Simulation summary

Hf2Pt3Ni3 in Pmmm, no. 47; r²SCAN; atomic volume 14.4 Å3/atom
Ba3Ga4Ge2 in C2/m, -1.5% biaxial strain in the (001) plane; r²SCAN; atomic volume 27.5 Å3/atom